Relaxed structures from a DFT study of a neutral In atom on Si's site in clean Si(001)-2×1, strained by +3.0% in its plane

They can include metastable forms and reference structures, such as a clean host or a free molecule. Learned potentials proposed many of the starting structures, and made any amorphous part.

A slab (H32InSi223, net moment 3 μB), relaxed in r2SCAN+rVV10 with the first 64 atoms held:
256
Lattice="15.836 0 0 0 15.836 0 0 0 30" pbc="T T F"
H 1.154 1.98 6
H 2.805 1.98 6
H 5.113 1.98 6
H 6.764 1.98 6
H 9.072 1.98 6
H 10.723 1.98 6
H 13.031 1.98 6
H 14.682 1.98 6
H 1.154 5.939 6
H 2.805 5.939 6
H 5.113 5.939 6
H 6.764 5.939 6
H 9.072 5.939 6
H 10.723 5.939 6
H 13.031 5.939 6
H 14.682 5.939 6
H 1.154 9.898 6
H 2.805 9.898 6
H 5.113 9.898 6
H 6.764 9.898 6
H 9.072 9.898 6
H 10.723 9.898 6
H 13.031 9.898 6
H 14.682 9.898 6
H 1.154 13.857 6
H 2.805 13.857 6
H 5.113 13.857 6
H 6.764 13.857 6
H 9.072 13.857 6
H 10.723 13.857 6
H 13.031 13.857 6
H 14.682 13.857 6
Si 0 1.98 6.942
Si 3.959 1.98 6.942
Si 7.918 1.98 6.942
Si 11.877 1.98 6.942
Si 0 5.939 6.942
Si 3.959 5.939 6.942
Si 7.918 5.939 6.942
Si 11.877 5.939 6.942
Si 0 9.898 6.942
Si 3.959 9.898 6.942
Si 7.918 9.898 6.942
Si 11.877 9.898 6.942
Si 0 13.857 6.942
Si 3.959 13.857 6.942
Si 7.918 13.857 6.942
Si 11.877 13.857 6.942
Si 0 0 8.273
Si 3.959 0 8.273
Si 7.918 0 8.273
Si 11.877 0 8.273
Si 0 3.959 8.273
Si 3.959 3.959 8.273
Si 7.918 3.959 8.273
Si 11.877 3.959 8.273
Si 0 7.918 8.273
Si 3.959 7.918 8.273
Si 7.918 7.918 8.273
Si 11.877 7.918 8.273
Si 0 11.877 8.273
Si 3.959 11.877 8.273
Si 7.918 11.877 8.273
Si 11.877 11.877 8.273
Si 1.98 0 9.597
Si 5.939 0 9.604
Si 9.897 0 9.597
Si 13.856 0 9.604
Si 1.98 3.959 9.597
Si 5.939 3.959 9.604
Si 9.897 3.959 9.597
Si 13.856 3.958 9.604
Si 1.98 7.918 9.597
Si 5.939 7.918 9.604
Si 9.898 7.918 9.597
Si 13.856 7.918 9.604
Si 1.979 11.879 9.6
Si 5.939 11.877 9.605
Si 9.897 11.877 9.598
Si 13.856 11.877 9.605
Si 1.981 1.979 10.921
Si 5.94 1.979 10.933
Si 9.897 1.979 10.921
Si 13.855 1.979 10.934
Si 1.98 5.938 10.922
Si 5.939 5.938 10.934
Si 9.897 5.939 10.922
Si 13.856 5.937 10.935
Si 1.98 9.898 10.923
Si 5.939 9.897 10.935
Si 9.897 9.897 10.923
Si 13.856 9.897 10.935
Si 1.98 13.861 10.926
Si 5.94 13.857 10.935
Si 9.896 13.857 10.922
Si 13.854 13.857 10.935
Si 0.008 1.979 12.252
Si 3.954 1.979 12.254
Si 7.926 1.979 12.256
Si 11.867 1.98 12.255
Si 0.007 5.936 12.256
Si 3.952 5.937 12.256
Si 7.925 5.937 12.257
Si 11.869 5.938 12.257
Si 0.008 9.896 12.257
Si 3.953 9.897 12.256
Si 7.925 9.896 12.258
Si 11.869 9.897 12.257
Si 0.004 13.862 12.257
Si 3.956 13.857 12.26
Si 7.926 13.858 12.259
Si 11.866 13.859 12.258
Si 0.001 0.006 13.587
Si 3.952 0.003 13.587
Si 7.927 0.003 13.588
Si 11.858 0.004 13.587
Si 0.011 3.954 13.581
Si 3.952 3.956 13.583
Si 7.931 3.957 13.584
Si 11.865 3.958 13.585
Si 0.008 7.914 13.584
Si 3.947 7.916 13.584
Si 7.925 7.916 13.587
Si 11.865 7.917 13.585
Si 0.017 11.88 13.579
Si 3.956 11.875 13.586
Si 7.933 11.876 13.584
Si 11.868 11.878 13.584
Si 5.941 0.006 14.898
Si 9.892 0.009 14.945
Si 13.842 0.017 14.895
Si 1.981 3.949 14.931
Si 5.943 3.957 14.888
Si 9.898 3.96 14.941
Si 13.857 3.958 14.886
Si 1.978 7.911 14.934
Si 5.934 7.914 14.892
Si 9.895 7.916 14.937
Si 13.854 7.917 14.891
Si 1.986 11.873 14.934
Si 5.947 11.874 14.892
Si 9.9 11.877 14.939
Si 13.864 11.887 14.878
Si 1.976 15.829 14.928
Si 5.943 1.988 16.221
Si 13.829 1.997 16.227
Si 5.936 5.932 16.207
Si 13.856 5.93 16.205
Si 5.945 9.893 16.211
Si 13.867 9.909 16.191
Si 5.944 13.856 16.207
Si 13.863 13.868 16.195
Si 1.97 1.965 16.265
Si 9.888 1.989 16.293
Si 1.979 5.926 16.269
Si 9.895 5.938 16.279
Si 1.983 9.891 16.27
Si 9.902 9.893 16.277
Si 1.988 13.853 16.271
Si 9.9 13.86 16.275
Si 3.983 1.956 17.558
Si 7.882 2.003 17.601
Si 11.883 2.019 17.615
Si 15.789 1.967 17.558
Si 3.991 5.911 17.565
Si 7.876 5.939 17.571
Si 11.913 5.94 17.569
Si 15.801 5.925 17.563
Si 3.997 9.884 17.565
Si 7.888 9.882 17.578
Si 11.931 9.913 17.55
Si 15.804 9.898 17.561
Si 4.004 13.844 17.571
Si 7.885 13.858 17.572
Si 11.924 13.875 17.553
Si 15.806 13.857 17.557
Si 7.885 0.006 18.902
Si 11.943 0.01 18.897
Si 3.964 3.919 18.888
Si 15.758 3.936 18.883
Si 7.836 3.995 18.942
Si 4.028 7.894 18.878
Si 7.893 7.9 18.916
Si 11.978 7.929 18.863
Si 15.807 7.911 18.879
Si 4 11.863 18.898
Si 7.868 11.869 18.889
Si 11.935 11.898 18.87
Si 15.79 11.883 18.885
Si 4.026 15.822 18.9
Si 15.801 15.828 18.891
Si 11.848 4.015 18.973
Si 9.918 0.054 20.11
Si 1.934 3.933 20.116
Si 2.002 7.905 20.087
Si 9.971 7.975 20.071
Si 1.969 11.868 20.124
Si 9.907 11.933 20.081
Si 1.998 15.825 20.11
Si 5.871 3.932 20.331
Si 13.832 3.946 20.327
Si 9.804 4.124 20.257
Si 5.943 7.869 20.334
Si 13.893 7.902 20.328
Si 5.934 11.837 20.324
Si 13.856 11.88 20.31
Si 5.963 15.824 20.345
Si 13.879 15.824 20.332
Si 9.962 9.958 21.332
Si 1.958 1.949 21.418
Si 9.889 2.043 21.407
Si 1.917 5.928 21.368
Si 2 9.874 21.39
Si 1.969 13.862 21.411
Si 9.935 13.898 21.397
Si 9.953 6.202 21.597
Si 5.977 1.963 21.73
Si 13.845 1.967 21.695
Si 5.765 5.887 21.697
Si 13.911 5.908 21.702
Si 5.939 9.846 21.691
Si 13.913 9.898 21.669
Si 5.955 13.816 21.687
Si 13.854 13.842 21.703
Si 8.094 9.753 22.774
Si 11.829 9.867 22.837
Si 11.758 1.873 22.895
Si 0.089 2.044 22.905
Si 3.867 1.953 22.9
Si 0.123 5.83 22.915
Si 3.72 6.028 22.876
Si 3.847 9.758 22.914
Si 0.146 9.971 22.893
Si 0.105 13.748 22.902
Si 8.034 13.686 22.903
Si 3.87 13.841 22.888
Si 11.764 13.929 22.904
Si 8.092 1.919 22.952
Si 11.889 5.913 22.96
In 7.648 5.493 23.442
Si 2.894 3.962 23.606
Si 8.921 7.664 23.58
Si 1.002 7.902 23.601
Si 2.945 11.814 23.598
Si 8.997 15.692 23.581
Si 10.871 3.891 23.69
Si 0.78 15.814 23.752
Si 8.819 11.704 23.896
Si 11.117 11.86 23.855
Si 11.208 7.903 24.006
Si 3.129 15.814 23.965
Si 0.72 11.855 24.243
Si 0.677 3.932 24.259
Si 3.22 7.892 24.276
Si 11.21 15.813 24.272
Si 8.766 3.519 24.602

A slab (H32InSi223, net moment 1 μB), relaxed in r2SCAN+rVV10 with the first 64 atoms held:
256
Lattice="15.836 0 0 0 15.836 0 0 0 30" pbc="T T F"
H 1.154 1.98 6
H 2.805 1.98 6
H 5.113 1.98 6
H 6.764 1.98 6
H 9.072 1.98 6
H 10.723 1.98 6
H 13.031 1.98 6
H 14.682 1.98 6
H 1.154 5.939 6
H 2.805 5.939 6
H 5.113 5.939 6
H 6.764 5.939 6
H 9.072 5.939 6
H 10.723 5.939 6
H 13.031 5.939 6
H 14.682 5.939 6
H 1.154 9.898 6
H 2.805 9.898 6
H 5.113 9.898 6
H 6.764 9.898 6
H 9.072 9.898 6
H 10.723 9.898 6
H 13.031 9.898 6
H 14.682 9.898 6
H 1.154 13.857 6
H 2.805 13.857 6
H 5.113 13.857 6
H 6.764 13.857 6
H 9.072 13.857 6
H 10.723 13.857 6
H 13.031 13.857 6
H 14.682 13.857 6
Si 0 1.98 6.942
Si 3.959 1.98 6.942
Si 7.918 1.98 6.942
Si 11.877 1.98 6.942
Si 0 5.939 6.942
Si 3.959 5.939 6.942
Si 7.918 5.939 6.942
Si 11.877 5.939 6.942
Si 0 9.898 6.942
Si 3.959 9.898 6.942
Si 7.918 9.898 6.942
Si 11.877 9.898 6.942
Si 0 13.857 6.942
Si 3.959 13.857 6.942
Si 7.918 13.857 6.942
Si 11.877 13.857 6.942
Si 0 0 8.273
Si 3.959 0 8.273
Si 7.918 0 8.273
Si 11.877 0 8.273
Si 0 3.959 8.273
Si 3.959 3.959 8.273
Si 7.918 3.959 8.273
Si 11.877 3.959 8.273
Si 0 7.918 8.273
Si 3.959 7.918 8.273
Si 7.918 7.918 8.273
Si 11.877 7.918 8.273
Si 0 11.877 8.273
Si 3.959 11.877 8.273
Si 7.918 11.877 8.273
Si 11.877 11.877 8.273
Si 5.939 0 9.604
Si 9.897 0 9.598
Si 13.856 0 9.605
Si 1.98 3.959 9.597
Si 5.939 3.959 9.604
Si 9.898 3.959 9.597
Si 13.856 3.959 9.604
Si 1.98 7.918 9.597
Si 5.939 7.918 9.603
Si 9.897 7.918 9.597
Si 13.856 7.918 9.604
Si 1.98 11.877 9.597
Si 5.939 11.877 9.604
Si 9.897 11.877 9.597
Si 13.856 11.877 9.604
Si 1.979 15.834 9.6
Si 1.98 1.98 10.923
Si 5.939 1.98 10.935
Si 9.897 1.98 10.922
Si 13.856 1.98 10.935
Si 1.98 5.939 10.922
Si 5.939 5.939 10.934
Si 9.897 5.939 10.922
Si 13.855 5.939 10.935
Si 1.981 9.898 10.921
Si 5.94 9.898 10.933
Si 9.897 9.898 10.922
Si 13.856 9.898 10.934
Si 1.98 13.853 10.926
Si 5.94 13.856 10.935
Si 9.897 13.855 10.923
Si 13.854 13.856 10.935
Si 0.008 1.98 12.257
Si 3.953 1.981 12.256
Si 7.926 1.981 12.257
Si 11.868 1.98 12.257
Si 0.007 5.94 12.256
Si 3.952 5.941 12.256
Si 7.926 5.939 12.257
Si 11.868 5.94 12.256
Si 0.008 9.898 12.253
Si 3.954 9.898 12.254
Si 7.926 9.897 12.256
Si 11.868 9.897 12.256
Si 0.004 13.851 12.257
Si 3.956 13.856 12.259
Si 7.926 13.855 12.259
Si 11.867 13.854 12.258
Si 3.956 0.002 13.586
Si 7.933 0 13.584
Si 11.868 -0.001 13.584
Si 0.007 3.962 13.584
Si 3.947 3.961 13.583
Si 7.926 3.961 13.586
Si 11.862 3.961 13.584
Si 0.011 7.922 13.582
Si 3.952 7.921 13.583
Si 7.931 7.919 13.584
Si 11.866 7.919 13.585
Si 0.002 11.871 13.587
Si 3.952 11.875 13.586
Si 7.926 11.874 13.588
Si 11.862 11.874 13.588
Si 0.017 15.833 13.579
Si 1.986 0.004 14.934
Si 5.947 0.003 14.892
Si 9.9 0 14.939
Si 1.977 3.966 14.934
Si 5.935 3.963 14.89
Si 9.894 3.961 14.94
Si 13.85 3.96 14.887
Si 1.981 7.927 14.931
Si 5.943 7.919 14.888
Si 9.898 7.918 14.94
Si 13.857 7.919 14.886
Si 1.977 11.884 14.928
Si 5.939 11.871 14.899
Si 9.893 11.869 14.942
Si 13.846 11.86 14.898
Si 13.864 15.827 14.878
Si 5.944 1.985 16.21
Si 13.863 1.97 16.189
Si 5.935 5.943 16.207
Si 13.852 5.945 16.203
Si 5.943 9.888 16.22
Si 13.834 9.879 16.229
Si 13.868 13.847 16.198
Si 5.944 13.858 16.209
Si 1.981 1.986 16.27
Si 9.9 1.982 16.278
Si 1.977 5.95 16.27
Si 9.893 5.941 16.281
Si 1.973 9.911 16.264
Si 9.89 9.891 16.289
Si 1.99 13.86 16.271
Si 9.901 13.851 16.273
Si 3.997 1.994 17.564
Si 7.885 1.992 17.58
Si 11.929 1.962 17.553
Si 15.798 1.983 17.558
Si 7.874 5.943 17.573
Si 11.912 5.939 17.57
Si 15.796 5.949 17.56
Si 3.991 5.963 17.565
Si 3.984 9.918 17.558
Si 7.885 9.881 17.596
Si 11.884 9.861 17.612
Si 15.796 9.907 17.562
Si 11.925 13.835 17.552
Si 4.003 13.869 17.573
Si 7.887 13.851 17.569
Si 15.813 13.859 17.561
Si 3.998 0.02 18.898
Si 7.867 -0.001 18.888
Si 15.789 0.005 18.885
Si 11.974 3.948 18.864
Si 4.02 3.981 18.881
Si 7.892 3.977 18.913
Si 15.8 3.966 18.88
Si 7.837 7.895 18.938
Si 15.759 7.931 18.884
Si 3.964 7.952 18.889
Si 4.034 11.89 18.897
Si 7.886 11.871 18.905
Si 11.946 11.866 18.897
Si 15.809 11.884 18.893
Si 11.933 15.81 18.871
Si 11.849 7.868 18.97
Si 1.968 0.016 20.124
Si 9.968 3.902 20.073
Si 1.992 3.97 20.095
Si 1.935 7.939 20.118
Si 9.922 11.821 20.11
Si 2.01 11.887 20.105
Si 9.905 15.774 20.081
Si 5.933 0.019 20.324
Si 5.941 4.008 20.328
Si 13.886 3.975 20.329
Si 9.804 7.76 20.253
Si 13.831 7.94 20.326
Si 5.874 7.966 20.328
Si 13.885 11.888 20.33
Si 13.855 15.823 20.31
Si 5.966 11.889 20.351
Si 9.962 1.916 21.33
Si 1.981 2.013 21.409
Si 1.9 5.936 21.382
Si 9.89 9.835 21.413
Si 1.978 9.918 21.408
Si 9.936 13.81 21.401
Si 1.99 13.863 21.395
Si 9.949 5.683 21.591
Si 5.966 2.018 21.668
Si 13.894 1.971 21.662
Si 5.802 6.003 21.674
Si 13.892 5.977 21.695
Si 13.86 9.917 21.702
Si 5.928 13.885 21.709
Si 13.869 13.862 21.709
Si 5.952 9.925 21.753
Si 11.821 2.012 22.84
Si 8.102 2.113 22.778
Si 3.76 5.959 22.842
Si 0.115 1.896 22.894
Si 3.885 2.018 22.888
Si 0.097 6.054 22.912
Si 0.114 9.834 22.912
Si 3.834 10.023 22.931
Si 11.767 10.01 22.899
Si 3.835 13.77 22.914
Si 11.77 13.781 22.905
Si 0.132 13.953 22.9
Si 8.025 14.017 22.902
Si 11.877 5.965 22.961
Si 8.085 9.963 22.952
In 7.675 6.391 23.427
Si 8.919 4.203 23.585
Si 2.895 7.987 23.612
Si 1.004 11.891 23.609
Si 9 12.02 23.585
Si 2.949 15.829 23.596
Si 0.776 3.971 23.728
Si 10.875 7.996 23.695
Si 11.118 0.014 23.854
Si 8.817 0.159 23.898
Si 3.118 3.983 23.962
Si 11.206 3.974 24.018
Si 0.722 0.01 24.24
Si 0.674 7.947 24.267
Si 3.23 11.899 24.278
Si 11.214 11.902 24.281
Si 8.768 8.367 24.605

A slab (H32InSi223, net moment 1 μB), relaxed in r2SCAN+rVV10 with the first 64 atoms held:
256
Lattice="15.836 0 0 0 15.836 0 0 0 30" pbc="T T F"
H 1.154 1.98 6
H 2.805 1.98 6
H 5.113 1.98 6
H 6.764 1.98 6
H 9.072 1.98 6
H 10.723 1.98 6
H 13.031 1.98 6
H 14.682 1.98 6
H 1.154 5.939 6
H 2.805 5.939 6
H 5.113 5.939 6
H 6.764 5.939 6
H 9.072 5.939 6
H 10.723 5.939 6
H 13.031 5.939 6
H 14.682 5.939 6
H 1.154 9.898 6
H 2.805 9.898 6
H 5.113 9.898 6
H 6.764 9.898 6
H 9.072 9.898 6
H 10.723 9.898 6
H 13.031 9.898 6
H 14.682 9.898 6
H 1.154 13.857 6
H 2.805 13.857 6
H 5.113 13.857 6
H 6.764 13.857 6
H 9.072 13.857 6
H 10.723 13.857 6
H 13.031 13.857 6
H 14.682 13.857 6
Si 0 1.98 6.942
Si 3.959 1.98 6.942
Si 7.918 1.98 6.942
Si 11.877 1.98 6.942
Si 0 5.939 6.942
Si 3.959 5.939 6.942
Si 7.918 5.939 6.942
Si 11.877 5.939 6.942
Si 0 9.898 6.942
Si 3.959 9.898 6.942
Si 7.918 9.898 6.942
Si 11.877 9.898 6.942
Si 0 13.857 6.942
Si 3.959 13.857 6.942
Si 7.918 13.857 6.942
Si 11.877 13.857 6.942
Si 0 0 8.273
Si 3.959 0 8.273
Si 7.918 0 8.273
Si 11.877 0 8.273
Si 0 3.959 8.273
Si 3.959 3.959 8.273
Si 7.918 3.959 8.273
Si 11.877 3.959 8.273
Si 0 7.918 8.273
Si 3.959 7.918 8.273
Si 7.918 7.918 8.273
Si 11.877 7.918 8.273
Si 0 11.877 8.273
Si 3.959 11.877 8.273
Si 7.918 11.877 8.273
Si 11.877 11.877 8.273
Si 5.939 0 9.605
Si 9.897 0 9.598
Si 13.856 0.001 9.605
Si 1.98 3.959 9.598
Si 5.939 3.959 9.604
Si 9.898 3.959 9.597
Si 13.856 3.959 9.605
Si 1.98 7.918 9.597
Si 5.939 7.918 9.604
Si 9.897 7.918 9.596
Si 13.856 7.918 9.604
Si 1.98 11.877 9.597
Si 5.939 11.877 9.604
Si 9.897 11.877 9.596
Si 13.856 11.877 9.604
Si 1.979 15.834 9.6
Si 1.98 1.98 10.923
Si 5.94 1.98 10.935
Si 9.897 1.98 10.922
Si 13.856 1.98 10.936
Si 1.98 5.939 10.923
Si 5.939 5.939 10.935
Si 9.897 5.938 10.921
Si 13.855 5.939 10.935
Si 1.981 9.898 10.921
Si 5.94 9.897 10.933
Si 9.897 9.897 10.92
Si 13.855 9.898 10.934
Si 1.98 13.853 10.926
Si 5.941 13.857 10.935
Si 9.897 13.856 10.922
Si 13.854 13.857 10.935
Si 0.007 1.981 12.257
Si 3.953 1.981 12.257
Si 7.926 1.981 12.258
Si 11.868 1.98 12.258
Si 0.006 5.94 12.256
Si 3.953 5.94 12.256
Si 7.926 5.938 12.257
Si 11.867 5.939 12.257
Si 0.008 9.897 12.252
Si 3.954 9.898 12.254
Si 7.927 9.896 12.256
Si 11.867 9.897 12.255
Si 0.004 13.852 12.256
Si 3.956 13.857 12.259
Si 7.927 13.856 12.259
Si 11.866 13.855 12.258
Si 3.956 0.002 13.586
Si 7.934 0.001 13.585
Si 11.867 -0.001 13.585
Si 0.006 3.962 13.585
Si 3.947 3.962 13.584
Si 7.926 3.961 13.588
Si 11.861 3.961 13.586
Si 0.011 7.922 13.582
Si 3.952 7.921 13.583
Si 7.932 7.918 13.585
Si 11.865 7.919 13.585
Si 0.001 11.871 13.586
Si 3.953 11.875 13.585
Si 7.929 11.874 13.586
Si 11.859 11.874 13.586
Si 0.016 15.833 13.579
Si 1.986 0.004 14.934
Si 5.948 0.004 14.892
Si 9.9 0 14.942
Si 1.977 3.967 14.935
Si 5.935 3.963 14.891
Si 9.893 3.961 14.943
Si 13.849 3.96 14.888
Si 1.981 7.927 14.931
Si 5.944 7.919 14.887
Si 9.898 7.917 14.942
Si 13.856 7.918 14.885
Si 1.977 11.884 14.925
Si 5.944 11.871 14.895
Si 9.893 11.869 14.944
Si 13.843 11.86 14.895
Si 13.863 15.826 14.879
Si 5.944 1.985 16.211
Si 13.862 1.97 16.19
Si 5.934 5.944 16.208
Si 13.851 5.945 16.203
Si 5.947 9.889 16.216
Si 13.831 9.88 16.225
Si 13.866 13.845 16.196
Si 5.948 13.856 16.205
Si 1.981 1.986 16.271
Si 9.9 1.982 16.283
Si 9.893 5.94 16.285
Si 1.976 5.951 16.27
Si 1.973 9.912 16.262
Si 9.89 9.89 16.292
Si 1.99 13.859 16.269
Si 9.902 13.852 16.275
Si 3.989 9.92 17.55
Si 3.996 1.994 17.565
Si 7.883 1.991 17.583
Si 11.93 1.963 17.557
Si 15.797 1.982 17.558
Si 7.872 5.944 17.577
Si 11.913 5.937 17.574
Si 15.794 5.949 17.56
Si 3.989 5.964 17.566
Si 7.885 9.879 17.599
Si 11.885 9.86 17.614
Si 15.792 9.909 17.555
Si 11.926 13.835 17.555
Si 4.008 13.867 17.565
Si 7.887 13.852 17.572
Si 15.811 13.857 17.557
Si 4.001 0.014 18.891
Si 7.865 0 18.895
Si 15.787 0 18.88
Si 11.977 3.948 18.87
Si 4.015 3.982 18.884
Si 7.889 3.978 18.916
Si 15.802 3.966 18.88
Si 7.834 7.894 18.945
Si 15.754 7.937 18.876
Si 3.966 7.96 18.881
Si 4.04 11.889 18.891
Si 7.886 11.871 18.907
Si 11.947 11.865 18.899
Si 15.81 11.883 18.89
Si 11.935 15.81 18.874
Si 11.85 7.868 18.974
Si 1.969 0.003 20.108
Si 9.966 3.902 20.073
Si 1.988 3.971 20.101
Si 1.932 7.953 20.098
Si 9.923 11.822 20.112
Si 2.017 11.883 20.095
Si 9.905 15.775 20.084
Si 5.928 0.019 20.329
Si 5.936 4.009 20.33
Si 13.892 3.975 20.336
Si 9.805 7.761 20.256
Si 13.833 7.94 20.329
Si 5.867 7.968 20.333
Si 13.887 11.886 20.331
Si 13.859 15.822 20.312
Si 5.966 11.89 20.352
Si 9.959 1.918 21.332
Si 1.978 1.995 21.396
Si 1.894 5.958 21.364
Si 9.889 9.837 21.415
Si 1.979 9.919 21.403
Si 9.935 13.811 21.403
Si 1.995 13.858 21.385
Si 9.947 5.681 21.593
Si 5.956 2.021 21.674
Si 13.903 1.968 21.669
Si 5.789 6.003 21.68
Si 13.903 5.981 21.704
Si 13.861 9.917 21.707
Si 5.925 13.882 21.713
Si 13.869 13.86 21.71
Si 5.948 9.929 21.758
Si 11.823 2.008 22.839
Si 8.097 2.114 22.779
Si 3.735 5.961 22.832
Si 0.131 1.888 22.896
Si 3.865 2.026 22.883
Si 0.116 6.069 22.914
Si 0.116 9.833 22.918
Si 3.831 10.04 22.945
Si 11.766 10.01 22.901
Si 3.831 13.753 22.923
Si 11.77 13.781 22.907
Si 0.138 13.937 22.894
Si 8.024 14.019 22.904
Si 11.88 5.969 22.958
Si 8.084 9.967 22.954
In 7.666 6.391 23.43
Si 8.912 4.206 23.589
Si 2.879 8.007 23.612
Si 1.024 11.883 23.62
Si 8.999 12.022 23.59
Si 2.948 15.815 23.6
Si 0.797 3.974 23.735
Si 10.872 7.995 23.694
Si 11.114 0.013 23.855
Si 8.815 0.161 23.9
Si 3.079 3.989 23.929
Si 11.203 3.975 24.003
Si 0.73 15.83 24.218
Si 0.668 7.956 24.282
Si 3.247 11.9 24.326
Si 11.214 11.902 24.282
Si 8.765 8.367 24.603
